Within r2SCAN, In2PtBa (space group Cmcm, no. 63) is found to have an ε2^inter(0.5 eV) of 50, an ε2^inter(0.75 eV) of 45, an ε2^inter(1 eV) of 28, an ε2^inter(1.25 eV) of 19, an ε2^inter(1.5 eV) of 19 and an ε2^inter(2 eV) of 15.

Within r2SCAN, IrRhRuNb (space group Pmmm, no. 47) is found to have an ε2^inter(3 eV) of 34 and an ε2^inter(5 eV) of 11.

Zn8Pd3La3 (space group Immm, no. 71) was studied in r2SCAN, where its ε2^inter(3 eV) equals 10 and its ε2^inter(5 eV) equals 6.5.

AuRuSc2C (space group P4/mmm, no. 123) was studied in r2SCAN, where its ε2^inter(0.5 eV) equals 61, its ε2^inter(0.75 eV) equals 58, its ε2^inter(1 eV) equals 36, its ε2^inter(1.25 eV) equals 21, its ε2^inter(1.5 eV) equals 15 and its ε2^inter(2 eV) equals 12.

NiY4TeSe2 (space group P2/m, no. 10) was studied in r2SCAN+rVV10, where its ε2^inter(0.5 eV) equals 43, its ε2^inter(0.75 eV) equals 26, its ε2^inter(1 eV) equals 14, its ε2^inter(1.25 eV) equals 7.9, its ε2^inter(1.5 eV) equals 5.8 and its ε2^inter(2 eV) equals 7.2.

Within r2SCAN+rVV10, La8SiBi3Te4 (space group R-3m, no. 166) is found to have an ε2^inter(0.5 eV) of 1.9, an ε2^inter(0.75 eV) of 1.3, an ε2^inter(1 eV) of 0.88, an ε2^inter(1.25 eV) of 1.5, an ε2^inter(1.5 eV) of 5.1 and an ε2^inter(2 eV) of 6.9.

Pd7InSe2 (space group I4/mmm) was studied in r2SCAN, where its ε2^inter(0.5 eV) equals 58, its ε2^inter(0.75 eV) equals 47, its ε2^inter(1 eV) equals 47, its ε2^inter(1.25 eV) equals 38, its ε2^inter(1.5 eV) equals 31 and its ε2^inter(2 eV) equals 16.

Within r2SCAN, PbNi2Ho2 (space group Cmmm, no. 65) is found to have an ε2^inter(3 eV) of 14 and an ε2^inter(5 eV) of 7.0.

Sc2B3C2 (space group Cmmm, no. 65) was studied in r2SCAN, where its ε2^inter(0.5 eV) equals 15, its ε2^inter(0.75 eV) equals 11, its ε2^inter(1 eV) equals 12, its ε2^inter(1.25 eV) equals 10, its ε2^inter(1.5 eV) equals 10 and its ε2^inter(2 eV) equals 8.3.

Sb2Se (space group C2/m) was studied in r2SCAN+rVV10, where its ε2^inter(0.5 eV) equals 50, its ε2^inter(0.75 eV) equals 38, its ε2^inter(1 eV) equals 23, its ε2^inter(1.25 eV) equals 20, its ε2^inter(1.5 eV) equals 21 and its ε2^inter(2 eV) equals 17.

quadruple perovskite Fe4Cu3CaO12 (space group Im-3, no. 204) was studied in r2SCAN+U, where its ε2^inter(3 eV) equals 6.6 and its ε2^inter(5 eV) equals 3.4.

Pd6BiSe2 (space group I4mm) was studied in r2SCAN, where its ε2^inter(0.5 eV) equals 62, its ε2^inter(0.75 eV) equals 42, its ε2^inter(1 eV) equals 36, its ε2^inter(1.25 eV) equals 29, its ε2^inter(1.5 eV) equals 27 and its ε2^inter(2 eV) equals 20.

Ca2GaN (space group P21/m) was studied in r2SCAN, where its ε2^inter(3 eV) equals 6.0 and its ε2^inter(5 eV) equals 6.7.

Zn5Rh4Mg (space group C2/m, no. 12) was studied in r2SCAN, where its ε2^inter(0.5 eV) equals 32, its ε2^inter(0.75 eV) equals 30, its ε2^inter(1 eV) equals 32, its ε2^inter(1.25 eV) equals 29, its ε2^inter(1.5 eV) equals 26 and its ε2^inter(2 eV) equals 22.

Within r2SCAN, TiHfSbAs (space group P6_3mc, no. 186) is found to have an ε2^inter(3 eV) of 16 and an ε2^inter(5 eV) of 9.8.

ZnBa2Ge2 (space group C2/m, no. 12) was studied in r2SCAN, where its ε2^inter(3 eV) equals 12 and its ε2^inter(5 eV) equals 6.5.